DFT results

scalar-relativistic r²SCAN predicts that an isolated pair of neutral Se and Tl atoms (lowest electronic state found, relative to the separate atoms) (remark: not checked against measurements; lacks spin-orbit coupling, which matters here) has an interaction energy (1.1 Å apart) of 146.2 eV, an interaction energy (1.2 Å apart) of 92.97 eV, an interaction energy (1.3 Å apart) of 59.52 eV, an interaction energy (1.4 Å apart) of 37.99 eV, an interaction energy (1.5 Å apart) of 23.86 eV and an interaction energy (1.6 Å apart) of 14.47 eV.
ωB97X-D3(BJ) predicts that gaseous BMe(NMe2)⁺ (singlet, cation of: (dimethylamido)(methyl)boron) has a B-C distance (center to ligand) of 1.503 Å, a B-N distance of 1.318 Å and a C-B-N angle of 179 degrees.
rev-vdW-DF2//r²SCAN+rVV10 gives the etch step *Hf + *NH2 + HF(g) + H2O(g) → *Hf-F + H2O(g) + NH3(g) (HF turning NH2 into NH3, with H2O as the proton's relay) on aminated monoclinic HfO2(001), with 3.8 bridging NH2 and 3.8 bridging OH per nm² (1.06 nm² cell) (remark: not checked against measurements; a better way to the gas may need less; the surface is metastable, as it has a lower form) a desorption energy of both gaseous products of 1.62 eV.
ωB97M-V//ωB97X-D3(BJ) gives the gas-phase dissociation MoCp2Br2⁺ → MoCpBr2⁺ + Cp (remark: not checked against measurements) a dissociation energy at 0 K of 3.30 eV.
ωB97M-V//ωB97X-D3(BJ) gives gaseous InF2(C2H4) (name: (ethylene)difluoroindium) (remark: not checked against measurements) an adiabatic electron affinity (the anion is in loosely held pieces) of 2.98 eV.
DFT-PBEsol predicts that the Σ5 (110)/(7-10)[001] asymmetric tilt grain boundary in fcc Cu (remark: not checked against measurements; the cut leaves faces that lie above the crystal's plain ones) has a work of separation of 2.98 J/m².
RPBE//rev-vdW-DF2 predicts that the breakup of surface-bound SiH₂Cl into an adsorbed SiHCl fragment and one hydrogen adatom on the scandium/silicon-terminated (010) face of ScSi (c the shortest axis, b the longest) (remark: not checked against measurements) has a reaction energy (each species adsorbed separately) of -0.02 eV.
DFT (r2SCAN) predicts that a Ga atom (bonded to 5 O at 1.86 to 2.06 Å) in amorphous oxide with a metal composition of In:Ga:Zn = 3:1:2 (defect-free, quenched sample 3) (remark: such values missed their lab check; a learned potential made the glass) has a quadrupole coupling C_Q of ⁷¹Ga of -17.4 MHz and a field-gradient asymmetry η of 0.60.